Computed values

1. NiSO₄ [#63]: r²SCAN+U theoretical min. direct gap 3.95 eV